First-principles data

Formula	Functional	Remark	Result
MoSi₂ (001) on DyCl₃ (001)	r2SCAN+rVV10 with HSE06 band edges	this method failed a lab check: a barrier's change between two metals on one substrate; 4f levels left out	φBn 0.646 eV; φBp 4.14 eV
Ni₃Se₂ (10-11) on Ag₃PS₄ (100)	r2SCAN+rVV10 with HSE06 band edges	this method failed a lab check: a barrier's change between two metals on one substrate	φBn 0.818 eV; φBp 1.48 eV
ZrSi₂ (010) on CaGe₂O₅ (010)	r2SCAN+rVV10 with HSE06 band edges	this method failed a lab check: a barrier's change between two metals on one substrate	φBn 0.406 eV; φBp 4.26 eV
monolayer arsenene on Bi(0001)	r2SCAN+rVV10 with HSE06 band edges	this method failed a lab check: a barrier's change between two contacts, against spectra	φBn 0.528 eV; φBp 1.58 eV
ZrB₁₂ (100) on Ge₂Sb₂Te₅ (0001)	r2SCAN+rVV10 with HSE06 band edges	this method failed a lab check: a barrier's change between two metals on one substrate	φBn 0.0434 eV; φBp 0.289 eV
CuAu (101) on a bixbyite-type Sc₂O₃ (110) substrate	r2SCAN+rVV10 with HSE06 band edges	-	φBn 2.71 eV
Fm-3m TiN(100) on Pnma Ca2Ge(100)	r2SCAN+rVV10 with HSE06 band edges	this method failed a lab check: a barrier's change between two metals on one substrate	φBn 0.736 eV; φBp -0.0412 eV
rock-salt NbN (100) on LaTaO₄ (001)	r2SCAN+rVV10 with HSE06 band edges	this method failed a lab check: a barrier's change between two metals on one substrate	φBn 1.14 eV; φBp 3.86 eV
NdHg (110) on FeSi (110)	r2SCAN+rVV10 with HSE06 band edges	this method failed a lab check: a barrier's change between two metals on one substrate; 4f levels left out	φBn 0.797 eV; φBp 0.659 eV
ZrTe₂ (0001) on TlF (001)	r2SCAN+rVV10 with HSE06 band edges	this method failed a lab check: a barrier's change between two metals on one substrate	φBn 2.31 eV; φBp 1.19 eV
Ru(0001) on Sr-ended SrHfO3(101) (orthorhombic perovskite structure)	r2SCAN+rVV10 with HSE06 band edges	-	φBn 2.62 eV
Tl on SiGe(001)	r2SCAN with HSE06 band edges	-	φBn 0.847 eV; φBp 0.187 eV
Pd₂Si (0001) on WS₂ (0001)	r2SCAN+rVV10 with HSE06 band edges	this method failed a lab check: a barrier's change between two metals on one substrate	φBn 0.531 eV; φBp 0.973 eV
hexagonal C (0001) on SrAs (10-10)	r2SCAN+rVV10 with HSE06 band edges	this method failed a lab check: a barrier's change between two metals on one substrate	φBn 0.0643 eV; φBp 0.507 eV
Os/CdSe (000-1) Schottky junction	r2SCAN with HSE06 band edges	this method failed a lab check: a barrier's change between two contacts on one III–V crystal; this method failed a lab check: a barrier's change between two nitrides or other such compounds on Si or Ge	φBn -0.209 eV; φBp 1.62 eV
Ag (110) on InGaAs₂ (100) [zincblende (110)]	r2SCAN+rVV10 with HSE06 band edges	this method failed a lab check: a barrier's change between two metals on one substrate	φBn 0.245 eV; φBp 0.314 eV
IrGe (001) on MgO (100)	r2SCAN+rVV10 with HSE06 band edges	this method failed a lab check: a barrier's change between two metals on one substrate	φBn 3.15 eV; φBp 3.54 eV
ZrSi (010) on CaCd₂P₂ (0001)	r2SCAN+rVV10 with HSE06 band edges	this method failed a lab check: a barrier's change between two metals on one substrate	φBn 0.997 eV; φBp 0.622 eV
Sn (100) on Xe (100)	r2SCAN+rVV10 with HSE06 band edges	this method failed a lab check: a barrier's change between two metals on one substrate	φBn 2.94 eV; φBp 4.03 eV
V3Ge on SiGe(110)	r2SCAN with HSE06 band edges	-	φBn 0.596 eV; φBp 0.438 eV
Sc₃Si₅/Si (110) Schottky junction	r2SCAN with HSE06 band edges	-	φBn 0.728 eV; φBp 0.391 eV
NiB (010) on BaSnF₆ (11-20)	r2SCAN+rVV10 with HSE06 band edges	this method failed a lab check: a barrier's change between two metals on one substrate	φBn 1.44 eV; φBp 6.31 eV
Fm-3m La(110) on Pm-3m LaAlO3(110)	r2SCAN+rVV10 with HSE06 band edges	this method failed a lab check: a barrier's change between two metals on one substrate	φBn 0.496 eV; φBp 4.37 eV
Ta₂C (0001) on GaGeTe (0001)	r2SCAN+rVV10 with HSE06 band edges	this method failed a lab check: a barrier's change between two metals on one substrate	φBn 0.422 eV; φBp 0.382 eV